Calculated properties

* amorphous InGaZnO4 of low density (5.53 g/cm³), Ga atom (bonded to 4 O; 3.52 Å from the defect) at an O vacancy (charge 0; the missing O was bonded to 1 In and 2 Ga; nearest metals Ga at 1.6 Å, In at 1.7 Å, Ga at 2.5 Å, Zn at 3.0 Å and Ga at 3.5 Å): r2SCAN (remark: such values missed their lab check; a learned potential made the glass) quadrupole coupling C_Q of ⁷¹Ga 11.8 MHz, field-gradient asymmetry η 0.83